Calculated properties

Compound; Space group; Case; Method; Remark; Result
Ta2AlC; #194; vacancy-mediated migration of Nb, on Al's site, paired with a vacancy of Al; r²SCAN; -; "magnetic moment of Nb (at the transition state) 0 μB; relaxation volume (at the transition state) 4.3 Å³; shortest Nb-Al distance (at the transition state) 2.62 Å; shortest Nb-Ta distance (at the transition state) 2.66 Å"
reaction RuOF4* + Si* → RuOF3* + SiF* on Ru(0001) precovered with 11.8 Si per nm²; -; 1.02 nm² cell; optB88-vdW//rev-vdW-DF2; "the same calculation in rev-vdW-DF2 missed its lab check on clean surfaces' barriers; the layer has a lower arrangement that the search missed; the barrier may be too high, as the path starts above the reactants' lowest state; the surface itself rearranges; the layer rearranges into a higher form than its reference, and a lower one may exist; only an estimate, as no saddle converged"; energy of the transition state less that on the clean surface, both relative to the gas -0.64 eV